1. SnPb2Mg2S5 (R3m, #160): GGA-PBEsol (remark: doubtful: the gap is so narrow that the bands may be inverted) me* 0.29 m_e
2. FrZnI3 (P63/mmc): optB88-vdW me* 0.60 m_e
3. Al2ScB2N5 (Imm2, #44): GGA-PBEsol me* 0.44 m_e
4. Zn2Cd3STe4 (Cm, #8): r²SCAN me* 0.11 m_e
5. PtBaSe6 (P-1, #2): HSE me* 0.48 m_e
6. TaAu3SSe3 (R3m, #160): GGA-PBEsol me* 0.18 m_e
7. wolframite-type magnesium molybdate: GGA-PBEsol me* 1.78 m_e
8. BaV2PdO8 (P-3): r²SCAN me* 3.26 m_e
9. Zn2Mg3S2SeTe2 (Cm, #8): LDA+U me* 0.16 m_e
10. Ga3InBP5 (R3m, #160): optPBE-vdW (remark: doubtful: the gap is so narrow that the bands may be inverted) me* 0.18 m_e
11. GaIn2Ag3O6 (C2/m, #12): GGA-PBEsol me* 0.30 m_e
12. SnAl2SrO6 (R-3, #148): GGA-PBEsol me* 0.41 m_e